Computed values

r2SCAN+rVV10 gives Cu₂GaSe₂I [P4̄m2, No. 115] a bulk modulus of 63 GPa.